Computed values

Crystal & Symmetry & Method & Average distance from the Lu site to its 6 nearest neighbors [Å] \\
\hline
Lu2Se3 & C2/m & r²SCAN & 2.807 \\
monoclinic CaLuLiS$_3$ & C2/m & r²SCAN & 2.667 \\
monoclinic Lu$_2$Ge$_2$O$_7$ (lutetium pyrogermanate) & C2/m & HSE & 2.240 \\
LuAgSe2 & P2/m & r²SCAN & 2.814 \\